Simulation summary

gaseous La(iPr-fmd)⁺, doublet, rearranged, cation of: (N,N'-diisopropylformamidinato)lanthanum
functional: ωB97X-D3(BJ)
minimum La-N distance: 2.350 Å